Calculated properties

Compound, System, Theory, Remark, Result
"hydroxylated α-cristobalite SiO2(101) (single silanols, 4.9 OH/nm²)", "band of the O-H stretch of weakly hydrogen-bonded OH bonded to Hf and Si (one mode per cell) at the reacting site after the step O-HfBr3* + H2S → O-HfBr2(SH)* + HBr (earlier: HfBr4 binds at O-H and loses Br as HBr), 1.6 nm² per periodic cell", PBEsol, "not checked against measurements; the product may have lower forms; rough, from few k-points", IR intensity per cell summed over both in-plane directions 560 km/mol
H-terminated Si(100)-(2×1) (one H per dimer atom), "band of the Si-H stretch of SiH bonded to three Si (4 modes per cell) at the reacting site after the step Si-H* + MoOCl4 → Si-MoOCl3* + HCl, 1.2 nm² per periodic cell", r2SCAN+rVV10, not checked against measurements; the product may have lower forms, IR intensity per cell with the field normal to the surface 2.5 km/mol
adsorbate-free Ir(111), "band of the symmetric Ir-C stretch of CH2 bonded to two Ir (one mode per cell) at the reacting site after the step Me* → CH2* + H* (earlier: Me is adsorbed alone), 1.0 nm² per periodic cell", r2SCAN+rVV10, "not checked against measurements; other bonds also changed, which the equation doesn't show; the product may have lower forms", IR intensity per cell with the field normal to the surface 0.1 km/mol
adsorbate-free Mo(110), "band of the bend of CH bonded to two C and two Mo (mixed with the bend of CH bonded to two C and Mo; C-C stretch of CH bonded to two C and two Mo; the 6th highest in wavenumber of 7 such; 2 modes per cell) at the reacting site after the step RuCp2 → Ru(C5H5)* + C5H5*, 1.1 nm² per periodic cell", r2SCAN+rVV10, not checked against measurements; the product may have lower forms, IR intensity per cell with the field normal to the surface 0.2 km/mol
amorphous InGaZnO4 with 6.9 OH/nm², "band of the symmetric W-O stretch of O bonded to Ga and W (mixed with the Ga-O stretch of O bonded to Ga and W; one mode per cell) at the reacting site after the step O-H* + O-WF5* → (O)2WF4* + HF (earlier: WF6 binds at O-H and loses F as HF), 1.2 nm² per periodic cell", PBEsol, "not checked against measurements; one small patch, and a learned potential made the glass; the product may have lower forms", IR intensity per cell with the field normal to the surface 43 km/mol
"bare Ge(100), with buckled dimers (p(2×2))", "band of the Ge-N stretch of N bonded to two C and Ge (one mode per cell) at the reacting site after the step SiMe3(NMe2) → SiMe3* + NMe2*, 1.3 nm² cell", PBEsol, not checked against measurements; the product may have lower forms, IR intensity per cell with the field normal to the surface 3.6 km/mol
amorphous Al2O3 with 7.2 OH per nm², "band of the Al-O stretch of OH bonded to Al (mixed with the bend of OH bonded to Al; the 2nd highest in wavenumber of 3 such; one mode per cell), 1.1 nm² cell", PBEsol, "not checked against measurements; one small patch, and a learned potential made the glass; rough, from few k-points", IR intensity per cell summed over both in-plane directions 94 km/mol
"diamond(111), with one H on each top C atom", "band of the bend of CH bonded to three C (mixed with the motion of the slab's own bonds; 10 modes per cell) at the reacting site before the step C-H* + Hf(NMe2)4 → C-Hf(NMe2)3* + HNMe2, 0.9 nm² cell", rev-vdW-DF2, not checked against measurements, IR intensity per cell with the field normal to the surface 0.0 km/mol
GaN(10-10) with NH2 and H coadsorbed one per site on all first-layer Ga and N atoms respectively, "band of the Hf-N stretch of NH bonded to Ga and Hf (mixed with the Ga-N stretch of NH bonded to Ga and Hf; one mode per cell) at the reacting site after the step N-H* + HfCl4 → N-HfCl3* + HCl, 1.0 nm² per periodic cell", rev-vdW-DF2, not checked against measurements; the product may have lower forms, IR intensity per cell with the field normal to the surface 50 km/mol
amorphous HfO2 with 6.7 OH/nm², "band of the O-H stretch of hydrogen-bonded OH bonded to two Hf (one mode per cell) at the reacting site before the step O-HfCl3* + H2O → O-HfCl2(OH)* + HCl (earlier: HfCl4 binds at O-H and loses Cl as HCl), 1.2 nm² per periodic cell", rev-vdW-DF2, "not checked against measurements; one small patch, and a learned potential made the glass", IR intensity per cell with the field normal to the surface 260 km/mol
(0001)-oriented β-Si3N4 with 6.0 NH2 and 6.0 NH surface species per nm², "band of the antisymmetric deformation of CH3 bonded to O (4 modes per cell) at the reacting site after the step N-H* + Si(nPr)(OMe)3 → N-Si(nPr)(OMe)2* + MeOH, 1.5 nm² per periodic cell", PBEsol, not checked against measurements; the product may have lower forms, IR intensity per cell with the field normal to the surface 3.4 km/mol